First-principles data

Calculations on a Ti–H defect pair (Ti_Al–Hᵢ) in AlN (charge +1, spin 1/2, about Cs symmetry, nucleus: Al with 4 N at 1.86 to 1.98 Å and 1 H at 2.08 Å, 3.07 Å from the atom with the most spin) with DD-PBE0 on HSE06 geometries (remark: this charge is never the stable one) yield a quadrupole coupling constant C_Q(²⁷Al) of 12.6 MHz and a local spin population from Voronoi analysis of 0.004 electrons.